Computed values

## Ba2ZrTiO6 (Fm-3m, No. 225), uniaxial strain ∥ [110]: -1%
AM05 results
hole mass (harmonic mean over directions): 1.159 m_e
energy relative to the unstrained cell: 1.145 meV/atom
uniaxial stress, positive in tension: -2.715 GPa